DFT results

According to r²SCAN+rVV10, Tl2CuS6 in C2/c has a Tl 6s contribution to N(E<sub>F</sub>) in states per eV per Tl atom of 0.034, a Tl 6p contribution to N(E<sub>F</sub>) in states per eV per Tl atom of 0.057, a Cu 3d contribution to N(E<sub>F</sub>) in states per eV per Cu atom of 0.47 and a S 3p contribution to N(E<sub>F</sub>) in states per eV per S atom of 0.35. At the r²SCAN level, Ta<sub>5</sub>Cr<sub>4</sub>Fe in P4/mmm, No. 123 shows a Ta 5d contribution to N(E<sub>F</sub>) in states per eV per Ta atom of 0.36, a Cr 3d contribution to N(E<sub>F</sub>) in states per eV per Cr atom of 0.79 and a Fe 3d contribution to N(E<sub>F</sub>) in states per eV per Fe atom of 0.35. At the r²SCAN+rVV10 level, SrCaLa<sub>2</sub>Te<sub>4</sub> in P2/m, No. 10 shows a Sr 4d contribution to N(E<sub>F</sub>) in states per eV per Sr atom of 0.33, a Ca 3d contribution to N(E<sub>F</sub>) in states per eV per Ca atom of 0.26, a La 5d contribution to N(E<sub>F</sub>) in states per eV per La atom of 1.16, a La 4f contribution to N(E<sub>F</sub>) in states per eV per La atom of 0.17, a Te 5s contribution to N(E<sub>F</sub>) in states per eV per Te atom of 0.003 and a Te 5p contribution to N(E<sub>F</sub>) in states per eV per Te atom of 0.066. At the r²SCAN level, Rh2VSn in I4/mmm shows a Rh 4d contribution to N(E<sub>F</sub>) in states per eV per Rh atom of 0.17, a V 3d contribution to N(E<sub>F</sub>) in states per eV per V atom of 0.98, a Sn 5s contribution to N(E<sub>F</sub>) in states per eV per Sn atom of 0.016 and a Sn 5p contribution to N(E<sub>F</sub>) in states per eV per Sn atom of 0.075.